Pd2Si in P-62m, diffusion of interstitial Pt
functional: PBEsol on r2SCAN geometries
remark: not checked against measurements
true interstitial energy above the ground-state configuration on a host lattice site: 0.07 eV

CoSi2 in Fm-3m, diffusion of interstitial Cu
functional: r2SCAN
remark: not checked against measurements
true interstitial energy above the ground-state configuration on a host lattice site: 0.38 eV